First-principles data

At the r2SCAN level, orthorhombic SnCSi₂O₈ (space group Imm2) (remark: doubtful) shows a hole effective mass m_h* harmonically averaged over directions of 1.729 m₀.
According to MACE-MPA-0+D3(BJ) (machine-learned potential), beta-Ga2O3 (space group C2/m) (+3% biaxial strain in the (001) plane) has a strain energy per atom of 18.85 meV/atom and a mean in-plane stress σ_∥ (positive = tensile) of 9.079 GPa.
According to LDA, hexagonal HfSeTe (space group P-6m2) ((0001) in-plane biaxial strain of -1.5%, no out-of-plane cell relaxation) has a computed band gap E_g of 0.00 eV.
At the rSCAN level, cubic Li₆AsO₅Cl (space group F-43m) shows a computed band gap E_g of 4.59 eV.
According to PBE+rVV10L, trigonal Te (space group P3121) (-0.75% uniaxial strain along [11-20]) has a strain energy per atom of 0.170 meV/atom and a uniaxial stress (+ tensile, − compressive) of -0.206 GPa.
At the r2SCAN level, HfWO4 (space group P21) (+3.6% uniaxial strain along [100]) (remark: doubtful) shows a maximum first-shell bond length around tungsten of 2.163 Å.
According to PBE, rhombohedral HfTi₃O₈ (space group R-3m) (with the lattice vectors of HfZr₃O₈) has a hole effective mass m_h* harmonically averaged over directions of 0.632 m₀.
At the SCAN level, a 2D form of bismuth tellurium chloride (-0.8% uniaxial strain along the shortest lattice vector) shows a strain energy per atom of 0.350 meV/atom and a uniaxial membrane stress (negative in compression) of -0.236 N/m.